Calculated properties

We ran PET-MAD-S 1.6 (machine-learned potential) on Sn5S2Se2Te [R3m] and found that its formation energy is -0.38 eV/atom.

We ran HSE06 on BaSrTa2O6 [P4/mmm, no. 123] and found that its formation energy is -2.91 eV/atom.

When NiAs-type ScTe is calculated with WC (remark: doubtful: it includes the strain energy of another functional's geometry), the formation energy is -1.23 eV/atom.

We ran PBEsol on Ac4N2SeO2 [C2/m, no. 12] and found that its formation energy is -2.04 eV/atom.

We ran r2SCAN on TiMo3C2N2 [I4/mmm] and found that its formation energy is -0.44 eV/atom.

We ran PET-OMAD-S+D3(BJ) (machine-learned potential) on HfPt3S3Se5 [Pm, no. 6] (remark: doubtful: it relaxed to a cell whose proportions differ from the given one's by over 8%) and found that its formation energy is -0.64 eV/atom.

We ran r2SCAN on AgHfVO5 [C2/c] (remark: doubtful: it relaxed to a cell whose proportions differ from the given one's by over 8%) and found that its formation energy is -2.55 eV/atom.

We ran LDA on W6RhNi [Pm-3, no. 200] and found that its formation energy is 0.08 eV/atom.